Compound, Symmetry, experimental value, Functional, Remark, Result
Cu2Mo2O7, P-1, -, SevenNet-0 (machine-learned potential), without LO-TO splitting, highest phonon wavenumber at q = 0 (without LO–TO splitting) 869 cm⁻¹
Nb3ZrBi2P2, P3m1, -, HSE06, -, N(E) within ~0.2 eV of E_F 0.438 states/eV per atom
stannous chloride, "Fm-3m, cubic", "SnCl2 (orthorhombic, Pnma): density = 3.95 g/cm³ (298 K)", r2SCAN+rVV10, -, crystallographic density D_x 3.888 g/cm3; average nearest-neighbour interatomic distance 2.974 angstrom; length of lattice vector a 6.867 angstrom; shortest interatomic distance involving Sn 2.974 angstrom
HfZrTi2As2, "Cmcm, orthorhombic", -, r2SCAN, -, crystallographic density D_x 8.165 g/cm3; average nearest-neighbour interatomic distance 2.704 angstrom; length of lattice vector a 5.328 angstrom; length of lattice vector b 14.77 angstrom; c-axis length 5.328 angstrom